First-principles data

Q: What does r2SCAN+rVV10 with HSE06 band edges give for the HfSSe/ZrS2 vdW heterojunction?
A: The conduction band offset Ec(HfSSe) − Ec(ZrS2) is 0.203 eV.

Task: estimate the r2SCAN+rVV10 with HSE06 band edges result for the W0.25Mo0.75Te2/MoSeS vdW heterojunction.
Answer: conduction band offset Ec(Mo0.75W0.25Te2) − Ec(MoSeS) 0.588 eV

Task: estimate the r2SCAN+rVV10 with HSE06 band edges result for the SiH/ZrS3 vdW heterojunction.
Answer: conduction band offset Ec(SiH) − Ec(ZrS3) 1.975 eV

Q: What does r2SCAN+rVV10 with HSE06 band edges give for the PtSSe/WSeS vdW heterojunction?
A: The conduction band offset Ec(PtSSe) − Ec(WSeS) is 0.088 eV.

Task: estimate the r2SCAN+rVV10 with HSE06 band edges result for MoSTe on MoSeTe.
Answer: conduction band offset Ec(MoSTe) − Ec(MoSeTe) 0.137 eV

Task: estimate the r2SCAN+rVV10 with HSE06 band edges result for the PtSSe/PdS2 vdW heterojunction.
Answer: conduction band offset Ec(PtSSe) − Ec(PdS2) 0.120 eV

Q: What does r2SCAN+rVV10 with HSE06 band edges give for PtSeTe on WSeS?
A: The conduction band offset Ec(PtSeTe) − Ec(WSeS) is 0.215 eV.

Q: What does r2SCAN+rVV10 with HSE06 band edges give for the WSTe/MoS2 vdW heterojunction?
A: The conduction band offset Ec(WSTe) − Ec(MoS2) is 1.104 eV.

Task: estimate the r2SCAN+rVV10 with HSE06 band edges result for the MoTeSe/PtSeTe vdW heterojunction.
Answer: conduction band offset Ec(MoTeSe) − Ec(PtSeTe) -0.389 eV

Task: estimate the r2SCAN+rVV10 with HSE06 band edges result for the PtTeSe/W0.75Mo0.25S2 vdW heterojunction.
Answer: conduction band offset Ec(PtTeSe) − Ec(Mo0.25W0.75S2) -0.585 eV

Task: estimate the r2SCAN+rVV10 with HSE06 band edges result for Mo0.5W0.5S2 on ZrSe2.
Answer: conduction band offset Ec(Mo0.5W0.5S2) − Ec(ZrSe2) 0.896 eV

Q: What does r2SCAN+rVV10 with HSE06 band edges give for the CdPSe3/WTe2 vdW heterojunction?
A: The conduction band offset Ec(CdPSe3) − Ec(WTe2) is -0.266 eV.

Q: What does r2SCAN+rVV10 with HSE06 band edges give for SnS2 on PtSSe?
A: The conduction band offset Ec(SnS2) − Ec(PtSSe) is -1.039 eV.

Q: What does r2SCAN+rVV10 with HSE06 band edges give for InSe on HfNBr?
A: The conduction band offset Ec(InSe) − Ec(HfNBr) is -0.030 eV.

Q: What does r2SCAN+rVV10 with HSE06 band edges give for the WSe2/ZrSeS vdW heterojunction?
A: The conduction band offset Ec(WSe2) − Ec(ZrSeS) is 1.313 eV.

Q: What does r2SCAN+rVV10 with HSE06 band edges give for Mo0.25W0.75Te2 on WSe2?
A: The conduction band offset Ec(Mo0.25W0.75Te2) − Ec(WSe2) is -0.115 eV.